Calculated properties

Formula	Space group	System	Functional	Result	measured
HfSnSSe₃	P3m1	Se_Sn×, 24-atom cell, from the pure elements	MACE-MPA-0+D3(BJ) (machine-learned potential)	E_form 1.9 eV	-
brookite (titanium dioxide)	-	(010) surface plane, 13.9 Å film	Buckingham (force field)	surface energy σ 2.2 J m-2	TiO2 (brookite, Pbca): mean surface energy = 1 J/m² (calorimetry)
indium nitride (InN)	F4̄3m	-	PET-OMAD-S (machine-learned potential)	G_VRH 51.63 GPa; Young's modulus (Voigt–Reuss–Hill average) 136.8 GPa; C11 169.7 GPa; C12 110.9 GPa; C44 75.23 GPa; Poisson's ratio from the Hill-averaged bulk and shear moduli 0.325	-
L10 MnGa (101) surface	-	6.5 Å film	PBEsol	electronic density of states near the Fermi level (within about 0.2 eV) 0.734 states/eV per atom; spin polarization around the Fermi energy -32.77 %; largest local magnetic moment (spin contribution) 3.067 μB	-